Calculated properties

r2SCAN run on Mg2NbN3 in P-3m1 finished: calculated Eg = 0.0 eV
r2SCAN run on MgSnP2 in I-42d, #122 finished: calculated Eg = 1.8 eV
HSE06 run on Rb2HfIrO6 in Fm-3m finished: calculated Eg = 0.8 eV
r2SCAN run on Rb2AuSn in I-4c2, #120 finished: calculated Eg = 1.0 eV
HSE06 run on BiFeO3 in P2_1, #4 finished: calculated Eg = 3.6 eV
HSE06 run on Gd2TiO5 in Pnma, #62 finished: calculated Eg = 5.1 eV
r2SCAN run on AlTh2ON3 in I4mm, #107 finished: calculated Eg = 0.9 eV
HSE06 run on Cs2BaTiSe5 in Pnma, #62 finished: calculated Eg = 2.2 eV
GW (G0W0@r2SCAN) run on RbSc3In3(NO2)F20 in Pm, start: r²SCAN finished: calculated Eg = 8.0 eV
r2SCAN run on Sc2GaB2 in Pmmm, #47 finished: calculated Eg = 0.0 eV
r2SCAN run on Ca2Fe2TaN5 in P2_1/c, #14 finished: calculated Eg = 0.2 eV
r2SCAN run on CrTiTaS2 in I4mm, #107 finished: calculated Eg = 0.0 eV